NbMoPd [P4/nmm, #129], -2% equibiaxial strain in (001)
functional: r²SCAN
lattice strain Δd/d0 of the (001) planes: 2.452 %

In₅P₃As₂ [I4̄m2, #119]
functional: GFN1-xTB (tight binding)
bulk modulus: 62 GPa

NaBaScWO₆ [F4̄3m, #216]
functional: GGA-PBEsol
Poisson's ratio νH in the Hill approximation: 0.268
polycrystalline longitudinal elastic wave velocity vl: 6.701 km/s
vt (polycrystal): 3.776 km/s
elastic-constant Debye temperature TD: 532.2 K

AgScGeS₄ [I4̄, #82]
functional: PET-OMAD-S (machine-learned potential)
frequency of the lowest Γ-point optical mode (negative values denote imaginary frequencies): 52.18 cm⁻¹

W₂Cu [P3̄m1, #164]
functional: LDA
DOS within ~0.2 eV of EF: 0.637 states/eV per atom
mean magnitude of the group velocity on the Fermi surface: 4.384 10⁵ m/s

Sr₂AlTaO₆ (strontium aluminum tantalate) [I4/m, #87]
functional: GGA-PBEsol
remark: doubtful
hole effective mass (harmonic mean over directions): 1.162 m_e

Pt₂Ni₂CuRu₃ [Fmmm, #69], ε_biax = +2% in the (001) plane, all other strains zero
functional: GGA-PBEsol
DOS within ~0.2 eV of EF: 1.639 states/eV per atom
E(ε) − E(0): 18.42 meV/atom
average in-plane stress (σxx + σyy)/2 (tensile > 0): 10.69 GPa

SrMg₂Y [Fm3̄m, #225]
functional: LDA
cell volume per atom: 29 Å^3/atom

ReGe [P2₁3, #198]
functional: LDA
DOS within ~0.2 eV of EF: 0.696 states/eV per atom

Sc₂InGaN₄ [Pm, #6]
functional: GGA-PBEsol
E_form: -1.0 eV/atom

CdInPS [R3m, #160], +1.2% uniaxial deformation along [0001]
functional: r²SCAN
⟨ε⊥⟩: -0.311 %

HfZrNi₂ [Amm2, #38]
functional: GGA-PBEsol
frequency of the lowest Γ-point optical mode (negative values denote imaginary frequencies): 107.1 cm⁻¹
electron-phonon coupling strength λ: 0.352
electron MFP at 300 K: 5.880 nm